Calculated properties

Crystal & System & Functional & Remark & lg(k/s⁻¹) at 200 °C & lg(k/s⁻¹) at 300 °C & lg(k/s⁻¹) at 400 °C \\
\hline
outward diffusion of Cl at the Si-terminated NiSi2(111) surface & 2.0 Cl atoms/nm², from its most stable site 2.58 to 5.16 Å deep to that up to 2.58 Å deep & BEEF-vdW + harmonic transition-state theory on rescaled rev-vdW-DF2 geometries and vibrations & not checked against measurements; a whole plane shifted sideways, so it may depend on the slab's size & 9.8 & 10.3 & 10.7 \\